HSE06 predicts that a Gd dopant on an Al site in ordered AlSb0.125As0.875 (#216) (an ordered alloy, on the 16e site with 4 As neighbours at a mean 2.48 Å) has a closest gadolinium–arsenic distance, charge state 0 of 2.76 Å and a Gd dopant offset from the lattice site at q = 0 of 0.09 Å.